DFT results

N diffusion along the Σ17 (530)[001] symmetric tilt grain boundary in bcc Mo | DFT (PBEsol) (remark: the same calculation in r2SCAN missed its lab check) | nitrogen interstitial migration energy in the [001] direction 1.31 eV | nitrogen interstitial migration energy in the [35̄0] direction 1.31 eV